Computed values

Task: estimate the DFT (PBEsol) result for the (100) surface plane of YCuAs₂ (P4/nmm) (5.8 Å film).
Answer: mean nearest-neighbour distance 2.589 Å, z_max − z_min of the slab's atomic positions 4.414 Å and min. internuclear distance 2.351 Å

Task: estimate the PBE+D3(BJ) result for a 2D sheet of ReSSe (P3̄m1) (3 layers).
Answer: mean nearest-neighbour distance 2.437 Å, thickness between the outermost atoms 15.99 Å and mean spacing of neighbouring layers 6.304 Å

Task: estimate the DFT (PBEsol) result for the (100) surface of ZrTiSi2 (Pmn21) (5.6 Å film).
Answer: mean nearest-neighbour distance 2.484 Å, z_max − z_min of the slab's atomic positions 3.883 Å and min. internuclear distance 2.382 Å

Q: What does DFT (PBEsol) give for the (010) surface plane of TiNbSi₂ (Immm) (4.5 Å film)?
A: The mean nearest-neighbour distance is 2.573 Å, the z_max − z_min of the slab's atomic positions is 2.106 Å and the min. internuclear distance is 2.566 Å.

Q: What does DFT (PBEsol) give for the (100) surface plane of InGaAlSb₃ (Imm2) (8.9 Å film)?
A: The mean nearest-neighbour distance is 2.681 Å, the z_max − z_min of the slab's atomic positions is 7.327 Å and the min. internuclear distance is 2.627 Å.

Task: estimate the DFT (PBEsol) result for the (0001) surface plane of Mo₃InTe₃ (P6₃/m) (9.1 Å film).
Answer: mean nearest-neighbour distance 2.744 Å, z_max − z_min of the slab's atomic positions 7.016 Å and min. internuclear distance 2.429 Å

Task: estimate the DFT (PBE) result for a (001) slab of Fe₂NiO₃ (about 13 Å thick, with Co for the outermost Fe).
Answer: mean nearest-neighbour distance 2.079 Å, thickness between the outermost atoms 11.02 Å and first-neighbor distance from a substitutional site to the film's host atoms 2.110 Å

Task: estimate the DFT (PBE) result for the (110) surface plane of NbRu₂Al (P4/mmm) (8.8 Å film).
Answer: mean nearest-neighbour distance 2.605 Å, z_max − z_min of the slab's atomic positions 6.740 Å and min. internuclear distance 2.545 Å

Task: estimate the DFT (PBEsol) result for the (101̄0) surface plane of molybdenum mononitride (P6₃/mmc) (9.8 Å film).
Answer: mean nearest-neighbour distance 2.110 Å, z_max − z_min of the slab's atomic positions 8.728 Å and min. internuclear distance 2.077 Å

Task: estimate the DFT (PBE) result for the (010) surface plane of ordered Ta₀.₅Nb₀.₅As₀.₅P₀.₅ (Imm2) (6.8 Å film).
Answer: mean nearest-neighbour distance 2.521 Å, z_max − z_min of the slab's atomic positions 5.645 Å and min. internuclear distance 2.472 Å

Q: What does rVV10 give for a 2D sheet of SnSiTe (P4/nmm) (2 layers)?
A: The mean nearest-neighbour distance is 2.961 Å, the thickness between the outermost atoms is 18.85 Å and the mean spacing of neighbouring layers is 10.88 Å.

Task: estimate the DFT (PBE) result for the (010) surface plane of BaSeS (Cc) (9.9 Å film).
Answer: mean nearest-neighbour distance 2.561 Å, z_max − z_min of the slab's atomic positions 8.050 Å and min. internuclear distance 2.259 Å

Task: estimate the r2SCAN+D3(BJ) result for a 2D sheet of HfSnS₄ (P2/m) (2 layers).
Answer: mean nearest-neighbour distance 2.542 Å, thickness between the outermost atoms 8.854 Å and mean spacing of neighbouring layers 5.950 Å

Task: estimate the DFT (PBE) result for the (0001) surface of hcp Ru (P63/mmc) (8.6 Å film).
Answer: mean nearest-neighbour distance 2.605 Å, z_max − z_min of the slab's atomic positions 6.315 Å and min. internuclear distance 2.605 Å

Q: What does DFT (PBEsol) give for the (111) surface plane of Ag₃Zn (Pm3̄m) (4.6 Å film)?
A: The mean nearest-neighbour distance is 2.779 Å, the z_max − z_min of the slab's atomic positions is 2.358 Å and the min. internuclear distance is 2.779 Å.

Task: estimate the DFT (PBEsol) result for the (010) surface plane of In₂AuSb₃ (Imm2) (7.0 Å film).
Answer: mean nearest-neighbour distance 2.753 Å, z_max − z_min of the slab's atomic positions 5.170 Å and min. internuclear distance 2.697 Å

Task: estimate the DFT (PBEsol) result for the (110) surface plane of rock-salt chromium nitride (4.3 Å film) (remark: not the ground state).
Answer: mean nearest-neighbour distance 1.985 Å, z_max − z_min of the slab's atomic positions 2.846 Å and min. internuclear distance 1.949 Å

Task: estimate the PBE+D3(BJ) result for a 2D sheet of VSn₂PtS₈ (P2) (1 layer) (remark: doubtful: the cell's symmetry or starting geometry may have kept it from a lower structure).
Answer: mean nearest-neighbour distance 2.400 Å and thickness between the outermost atoms 2.979 Å

Task: estimate the DFT (r2SCAN) result for the (001) surface plane of CoWP (Pnma) (6.7 Å film).
Answer: mean nearest-neighbour distance 2.235 Å, z_max − z_min of the slab's atomic positions 5.512 Å and min. internuclear distance 2.139 Å

Task: estimate the DFT (PBEsol) result for the (100) surface plane of BaPtSi₃ (I4mm) (8.8 Å film).
Answer: mean nearest-neighbour distance 2.596 Å, z_max − z_min of the slab's atomic positions 6.927 Å and min. internuclear distance 2.354 Å

Q: What does DFT (PBE) give for the (110) surface plane of tetragonal silicon disulfide (6.0 Å film)?
A: The mean nearest-neighbour distance is 2.057 Å, the z_max − z_min of the slab's atomic positions is 5.991 Å and the min. internuclear distance is 1.952 Å.

Q: What does DFT (PBEsol) give for the (100) surface plane of cesium strontium bromide (Pnma) (16.8 Å film)?
A: The mean nearest-neighbour distance is 3.075 Å, the z_max − z_min of the slab's atomic positions is 15.32 Å and the min. internuclear distance is 2.874 Å.

Q: What does DFT (PBE) give for the (010) surface plane of CoFe (Cmmm) (4.0 Å film)?
A: The mean nearest-neighbour distance is 2.387 Å, the z_max − z_min of the slab's atomic positions is 2.043 Å and the min. internuclear distance is 2.325 Å.

Q: What does DFT-LDA give for the (112̄0) surface plane of wurtzite boron phosphide (P6₃mc) (6.3 Å film)?
A: The mean nearest-neighbour distance is 1.874 Å, the z_max − z_min of the slab's atomic positions is 4.829 Å and the min. internuclear distance is 1.844 Å.